crystal  symmetry  case  theory  Ir Mössbauer ΔEQ [mm/s]  iridium electric field gradient (Vzz) [×10²¹ V/m²]  EFG asymmetry parameter η at the Ir site
LaIrGa5  P4/mmm  193Ir Mössbauer spectrum  r2SCAN  0.32  2.08  0.00